Relaxed structures from a DFT study of these cases:
- H2O adsorbed on a full inhibitor layer of C6H6 (bound by C6H6 → C6H5* + ½ H2; 2.7 per nm²) on bare W(110)
- the reaction C6H5* + H2O → C6H6 + OH* at a full inhibitor layer of C6H6 (bound by C6H6 → C6H5* + ½ H2; 2.7 per nm²) on bare W(110)

They can include metastable forms and reference structures, such as a clean host or a free molecule. Learned potentials proposed many of the starting structures, and made any amorphous part.

A slab (C24H22OW84), relaxed in r2SCAN+rVV10 with the first 42 atoms held:
131
Lattice="12.9382 0 0 -5.9863 11.47 0 0 0 25" pbc="T T F"
W 3.862 0.273 6
W 11.586 0.819 6
W 6.373 1.365 6
W 1.159 1.912 6
W 8.883 2.458 6
W 3.669 3.004 6
W -1.545 3.55 6
W 6.179 4.096 6
W 0.965 4.643 6
W 8.69 5.189 6
W 3.476 5.735 6
W -1.738 6.281 6
W 5.986 6.827 6
W 0.772 7.374 6
W 8.497 7.92 6
W 3.283 8.466 6
W -1.931 9.012 6
W 5.793 9.558 6
W 0.579 10.104 6
W -4.635 10.651 6
W 3.09 11.197 6
W 0 0 8.235
W 7.724 0.546 8.235
W 2.51 1.092 8.235
W 10.235 1.639 8.235
W 5.021 2.185 8.235
W -0.193 2.731 8.235
W 7.531 3.277 8.235
W 2.317 3.823 8.235
W 10.042 4.37 8.235
W 4.828 4.916 8.235
W -0.386 5.462 8.235
W 7.338 6.008 8.235
W 2.124 6.554 8.235
W -3.09 7.101 8.235
W 4.635 7.647 8.235
W -0.579 8.193 8.235
W 7.145 8.739 8.235
W 1.931 9.285 8.235
W -3.283 9.832 8.235
W 4.441 10.378 8.235
W -0.772 10.924 8.235
W 6.382 1.334 10.444
W 1.194 1.931 10.437
W 6.169 4.066 10.449
W 8.672 5.186 10.445
W 3.861 0.286 10.454
W 11.583 0.807 10.467
W 8.883 2.463 10.487
W 3.683 3.017 10.476
W -1.556 3.529 10.468
W 0.947 4.651 10.464
W 3.451 5.734 10.503
W -1.747 6.282 10.496
W 5.989 6.821 10.483
W 0.783 7.382 10.487
W 8.505 7.92 10.459
W 3.298 8.462 10.479
W -1.928 9.031 10.477
W 5.802 9.549 10.479
W 0.595 10.102 10.479
W -4.632 10.635 10.477
W 3.09 11.182 10.496
W 7.318 6.001 12.549
W 0.034 0.095 12.617
W 2.471 1.097 12.607
W 5.067 2.172 12.65
W -0.199 2.727 12.645
W 7.503 3.264 12.621
W -0.448 5.509 12.602
W -3.112 7.12 12.589
W -3.273 9.839 12.632
W 7.741 0.6 12.722
W 10.196 1.587 12.739
W 4.835 4.925 12.723
W 2.099 6.559 12.666
W 4.623 7.613 12.694
W 1.91 9.279 12.698
W -0.787 10.929 12.678
W 2.223 3.823 12.765
W 9.959 4.422 12.765
W -0.629 8.162 12.788
W 7.209 8.691 12.775
W 4.487 10.328 12.773
C -1.497 2.954 14.284
C 4.286 3.219 14.292
C 6.483 10.435 14.3
C 0.987 10.939 14.344
C 2.93 2.731 14.605
C -1.76 4.354 14.632
C 8.846 3.642 14.7
C 2.326 5.083 14.759
C 5.964 7.82 14.791
C 4.799 8.726 14.778
C 7.591 9.618 14.818
C 1.73 9.762 14.829
C 5.102 10.163 14.814
C -0.406 11.021 14.82
H 2.767 1.672 14.888
C 10.593 1.929 14.895
C 4.716 4.481 14.903
H -0.927 5.031 14.907
C -1.125 9.792 14.934
C 9.22 2.223 14.959
C 1.95 3.693 14.987
H 7.823 3.907 14.992
C 9.832 4.696 14.975
C 3.732 5.492 14.964
C -0.434 8.517 15.001
C 1.012 8.552 15.011
H 1.574 5.793 15.094
H 5.802 6.782 15.053
C 7.292 8.272 15.083
H -4.418 10.085 15.139
H 5.191 0.461 15.261
H 3.931 8.394 15.345
H -2.145 9.811 15.314
H 2.684 9.909 15.316
H 0.44 0.813 15.44
H 11.036 1.073 15.376
H 5.652 4.564 15.442
H 9.561 5.634 15.446
H 8.524 1.589 15.497
H 1.018 3.408 15.456
H 3.905 6.395 15.538
H 8.011 7.58 15.51
H -0.924 7.706 15.527
H 1.527 7.709 15.462
H 4.726 10.738 15.659
O 0.76 1.062 16.326
H 0.435 0.356 16.891

A slab (C24H22OW84), relaxed in r2SCAN+rVV10 with the first 42 atoms held:
131
Lattice="12.9382 0 0 -5.9863 11.47 0 0 0 25" pbc="T T F"
W 3.862 0.273 6
W 11.586 0.819 6
W 6.373 1.365 6
W 1.159 1.912 6
W 8.883 2.458 6
W 3.669 3.004 6
W -1.545 3.55 6
W 6.179 4.096 6
W 0.965 4.643 6
W 8.69 5.189 6
W 3.476 5.735 6
W -1.738 6.281 6
W 5.986 6.827 6
W 0.772 7.374 6
W 8.497 7.92 6
W 3.283 8.466 6
W -1.931 9.012 6
W 5.793 9.558 6
W 0.579 10.104 6
W -4.635 10.651 6
W 3.09 11.197 6
W 0 0 8.235
W 7.724 0.546 8.235
W 2.51 1.092 8.235
W 10.235 1.639 8.235
W 5.021 2.185 8.235
W -0.193 2.731 8.235
W 7.531 3.277 8.235
W 2.317 3.823 8.235
W 10.042 4.37 8.235
W 4.828 4.916 8.235
W -0.386 5.462 8.235
W 7.338 6.008 8.235
W 2.124 6.554 8.235
W -3.09 7.101 8.235
W 4.635 7.647 8.235
W -0.579 8.193 8.235
W 7.145 8.739 8.235
W 1.931 9.285 8.235
W -3.283 9.832 8.235
W 4.441 10.378 8.235
W -0.772 10.924 8.235
W 6.382 1.333 10.444
W 1.193 1.931 10.437
W 6.169 4.065 10.45
W 8.672 5.186 10.445
W 3.861 0.286 10.455
W 11.583 0.807 10.467
W 8.883 2.463 10.487
W 3.683 3.017 10.476
W -1.556 3.528 10.469
W 0.947 4.651 10.463
W 3.451 5.734 10.502
W -1.746 6.282 10.496
W 5.989 6.82 10.483
W 0.783 7.383 10.486
W 8.506 7.92 10.458
W 3.299 8.462 10.479
W -1.928 9.031 10.477
W 5.802 9.549 10.479
W 0.595 10.102 10.48
W -4.632 10.635 10.477
W 3.09 11.182 10.497
W 7.318 6.002 12.549
W 0.033 0.094 12.617
W 2.471 1.097 12.605
W -0.2 2.727 12.645
W 7.502 3.265 12.62
W -0.449 5.507 12.602
W -3.112 7.119 12.589
W -3.272 9.839 12.634
W 7.742 0.599 12.723
W 10.197 1.587 12.739
W 5.066 2.171 12.651
W 4.835 4.924 12.725
W 2.098 6.56 12.663
W 4.624 7.612 12.695
W 1.911 9.279 12.7
W -0.785 10.928 12.679
W 2.224 3.823 12.764
W 9.958 4.424 12.764
W -0.629 8.162 12.788
W 7.211 8.692 12.773
W 4.489 10.327 12.776
C -1.492 2.942 14.296
C 4.287 3.215 14.296
C 6.482 10.432 14.296
C 0.989 10.936 14.343
C 2.928 2.738 14.61
C -1.759 4.345 14.633
C 8.843 3.639 14.699
C 2.341 5.096 14.747
C 5.975 7.817 14.787
C 4.804 8.719 14.774
C 7.593 9.621 14.818
C 1.729 9.761 14.834
C 5.104 10.156 14.814
C -0.406 11.02 14.818
H 2.752 1.682 14.899
C 10.586 1.921 14.896
C 9.211 2.218 14.949
C 4.724 4.478 14.903
H -0.928 5.025 14.909
C -1.127 9.792 14.932
C 1.956 3.711 14.983
H 7.821 3.907 14.992
C 9.832 4.69 14.975
C 3.748 5.497 14.956
C -0.435 8.517 15.001
C 1.01 8.553 15.02
H 1.591 5.814 15.075
H 5.818 6.779 15.051
C 7.299 8.276 15.084
H -4.425 10.093 15.156
H 5.195 0.46 15.263
H 11.006 1.034 15.342
H 3.94 8.385 15.345
H -2.146 9.811 15.313
H 2.686 9.906 15.317
H 1.014 3.437 15.436
H 5.662 4.556 15.44
H 9.561 5.629 15.444
H 0.362 0.696 15.503
H 8.511 1.583 15.483
H 3.925 6.398 15.531
H 8.019 7.59 15.517
H -0.927 7.706 15.526
H 1.523 7.712 15.475
H 4.745 10.717 15.677
O 0.674 0.981 16.38
H -0.007 1.592 16.676

A slab (C24H20W84), relaxed in r2SCAN+rVV10 with the first 42 atoms held:
128
Lattice="12.9382 0 0 -5.9863 11.47 0 0 0 25" pbc="T T F"
W 3.862 0.273 6
W 11.586 0.819 6
W 6.373 1.365 6
W 1.159 1.912 6
W 8.883 2.458 6
W 3.669 3.004 6
W -1.545 3.55 6
W 6.179 4.096 6
W 0.965 4.643 6
W 8.69 5.189 6
W 3.476 5.735 6
W -1.738 6.281 6
W 5.986 6.827 6
W 0.772 7.374 6
W 8.497 7.92 6
W 3.283 8.466 6
W -1.931 9.012 6
W 5.793 9.558 6
W 0.579 10.104 6
W -4.635 10.651 6
W 3.09 11.197 6
W 0 0 8.235
W 7.724 0.546 8.235
W 2.51 1.092 8.235
W 10.235 1.639 8.235
W 5.021 2.185 8.235
W -0.193 2.731 8.235
W 7.531 3.277 8.235
W 2.317 3.823 8.235
W 10.042 4.37 8.235
W 4.828 4.916 8.235
W -0.386 5.462 8.235
W 7.338 6.008 8.235
W 2.124 6.554 8.235
W -3.09 7.101 8.235
W 4.635 7.647 8.235
W -0.579 8.193 8.235
W 7.145 8.739 8.235
W 1.931 9.285 8.235
W -3.283 9.832 8.235
W 4.441 10.378 8.235
W -0.772 10.924 8.235
W 11.577 0.781 10.443
W -1.549 3.516 10.435
W 6.172 4.086 10.446
W 0.955 4.669 10.437
W 3.849 0.281 10.451
W 6.395 1.356 10.471
W 1.168 1.93 10.463
W 8.895 2.458 10.491
W 3.68 3.011 10.463
W 8.663 5.176 10.469
W 3.454 5.74 10.5
W -1.744 6.291 10.487
W 5.993 6.832 10.486
W 0.784 7.394 10.471
W 8.503 7.91 10.475
W 3.292 8.461 10.476
W -1.935 9.021 10.486
W 5.804 9.546 10.484
W 0.59 10.107 10.478
W -4.635 10.62 10.489
W 3.086 11.179 10.492
W -0.396 5.458 12.55
W 0.023 0.092 12.649
W 2.464 1.077 12.624
W 5.028 2.196 12.643
W -0.21 2.732 12.567
W 7.33 5.988 12.591
W -3.067 7.078 12.642
W -3.272 9.807 12.644
W 7.728 0.609 12.713
W 10.285 1.597 12.695
W 2.202 3.817 12.728
W 10.082 4.385 12.662
W 4.795 4.914 12.685
W 2.119 6.564 12.672
W 4.625 7.628 12.697
W 1.899 9.277 12.71
W 4.462 10.329 12.746
W -0.802 10.934 12.663
W 7.486 3.268 12.79
W -0.618 8.143 12.777
W 7.195 8.68 12.799
C 4.15 3.288 14.256
C 6.461 10.483 14.333
C 0.934 10.934 14.312
C 9.817 2.799 14.362
C 2.822 2.714 14.528
C 7.911 4.791 14.643
C 9.347 5.189 14.728
H 2.706 1.629 14.785
C 8.455 2.415 14.783
C 10.295 4.108 14.819
C 2.071 5.046 14.759
C 5.789 7.9 14.808
C 4.694 8.874 14.824
C 1.67 9.767 14.823
C 5.063 10.283 14.816
C -0.458 11.035 14.795
C 1.761 3.614 14.887
C 4.502 4.584 14.867
C 7.5 9.613 14.884
C -1.188 9.805 14.878
C 7.517 3.445 15.029
C 3.44 5.517 14.98
H 7.196 5.56 14.959
C -0.497 8.524 14.981
C 0.946 8.557 15.009
H 1.27 5.695 15.102
H 5.547 6.882 15.087
C 7.144 8.282 15.121
H 8.286 1.428 15.204
H 9.583 6.156 15.187
H -4.489 10.029 15.207
H 5.158 0.468 15.268
H 0.837 3.272 15.346
H -1.659 4.249 15.251
H -2.212 9.824 15.254
H 2.599 9.934 15.348
H 3.8 8.562 15.354
H 6.574 3.234 15.512
H 5.383 4.719 15.484
H -0.996 7.723 15.515
H 1.454 7.714 15.468
H 3.579 6.428 15.554
H 7.81 7.571 15.595
H 4.67 10.961 15.568

A slab (C18H16OW84), relaxed in r2SCAN+rVV10 with the first 42 atoms held:
119
Lattice="12.9382 0 0 -5.9863 11.47 0 0 0 25" pbc="T T F"
W 3.862 0.273 6
W 11.586 0.819 6
W 6.373 1.365 6
W 1.159 1.912 6
W 8.883 2.458 6
W 3.669 3.004 6
W -1.545 3.55 6
W 6.179 4.096 6
W 0.965 4.643 6
W 8.69 5.189 6
W 3.476 5.735 6
W -1.738 6.281 6
W 5.986 6.827 6
W 0.772 7.374 6
W 8.497 7.92 6
W 3.283 8.466 6
W -1.931 9.012 6
W 5.793 9.558 6
W 0.579 10.104 6
W -4.635 10.651 6
W 3.09 11.197 6
W 0 0 8.235
W 7.724 0.546 8.235
W 2.51 1.092 8.235
W 10.235 1.639 8.235
W 5.021 2.185 8.235
W -0.193 2.731 8.235
W 7.531 3.277 8.235
W 2.317 3.823 8.235
W 10.042 4.37 8.235
W 4.828 4.916 8.235
W -0.386 5.462 8.235
W 7.338 6.008 8.235
W 2.124 6.554 8.235
W -3.09 7.101 8.235
W 4.635 7.647 8.235
W -0.579 8.193 8.235
W 7.145 8.739 8.235
W 1.931 9.285 8.235
W -3.283 9.832 8.235
W 4.441 10.378 8.235
W -0.772 10.924 8.235
W 6.38 1.333 10.437
W 3.854 0.288 10.45
W 11.566 0.812 10.486
W 1.169 1.946 10.47
W 8.871 2.443 10.461
W 3.678 3.015 10.478
W -1.563 3.532 10.475
W 6.172 4.072 10.451
W 0.949 4.652 10.452
W 8.682 5.182 10.464
W 3.455 5.733 10.506
W -1.733 6.299 10.478
W 5.991 6.818 10.49
W 0.789 7.388 10.476
W 8.5 7.913 10.465
W 3.3 8.458 10.476
W -1.93 9.027 10.476
W 5.803 9.547 10.482
W 0.59 10.101 10.472
W -4.631 10.631 10.471
W 3.09 11.178 10.49
W 0.081 0.054 12.587
W 2.482 1.093 12.619
W 5.073 2.178 12.64
W 7.526 3.267 12.602
W 10.001 4.401 12.603
W -0.453 5.447 12.565
W 7.339 5.961 12.604
W -3.09 7.096 12.602
W -3.266 9.817 12.623
W 7.752 0.618 12.699
W 10.213 1.606 12.712
W -0.266 2.772 12.699
W 2.187 3.812 12.749
W 4.831 4.92 12.735
W 2.092 6.553 12.657
W 4.623 7.629 12.697
W 1.908 9.279 12.689
W -0.793 10.926 12.662
W -0.612 8.159 12.788
W 7.207 8.673 12.788
W 4.475 10.324 12.758
O 11.501 2.045 14.347
C 4.26 3.213 14.284
C 6.529 10.483 14.318
C 0.993 10.977 14.334
C 2.9 2.709 14.558
H 11.86 1.225 14.727
H 2.749 1.636 14.827
C 2.28 5.06 14.754
C 5.922 7.878 14.778
C 4.784 8.824 14.774
C 7.596 9.626 14.842
C 1.728 9.794 14.816
C 5.132 10.254 14.802
C -0.4 11.056 14.812
C 1.9 3.661 14.947
C 4.671 4.465 14.927
C -1.12 9.832 14.943
C 3.681 5.461 15.004
C -0.435 8.554 14.993
C 1.01 8.583 15.003
H 1.515 5.761 15.085
H 5.723 6.85 15.054
C 7.262 8.288 15.096
H -4.389 10.053 15.145
H 5.198 0.503 15.239
H 3.911 8.507 15.34
H -2.139 9.852 15.325
H 2.676 9.945 15.312
H 0.961 3.383 15.413
H 5.625 4.553 15.433
H 7.952 7.572 15.529
H -0.932 7.731 15.493
H 1.523 7.738 15.45
H 3.846 6.369 15.574
H 4.745 10.87 15.611
